Calculated properties

Within the filling of voids (a learned potential's choice of filling), CuAsF7 (Imma) is found to have a Li atoms taken up per formula unit of 0.5. Cr4Er2O15 (P-3) (element: Li) was studied in the filling of voids (a learned potential's choice of filling), where its Li atoms taken up per formula unit equals 1. Within the filling of voids (a learned potential's choice of filling), SrNb2O6 (Amm2) (element: Li) is found to have a Li atoms taken up per formula unit of 1. Within the filling of voids (a learned potential's choice of filling), NiSrTeO6 (R3) (element: Li) is found to have a Li atoms taken up per formula unit of 1.